First-principles data

- tetragonal Al3 Ge3 Nb2 Ni4 (space group I4/mmm, #139): DFT (r2SCAN) volume 13 Å³ per atom